[DFT-r2SCAN] Ba4N2F in R-3m, #166, arsenic incorporated on the nitrogen sublattice (As_N), 1/8 substitution: unit cell dimension a = 4.083 Å, length of lattice vector c = 43.09 Å, ⟨d⟩ from the doped site to its 6 NNs = 3.035 Å, per-atom volume change ΔV/V0 = 4.838 %
[DFT-PBEsol] L21 AlFeCo2, titanium incorporated on the cobalt sublattice (Ti_Co), 1/16 substitution (remark: doubtful): unit cell dimension a = 5.653 Å, ⟨d⟩ from the doped site to its 8 NNs = 2.508 Å, per-atom volume change ΔV/V0 = 1.419 %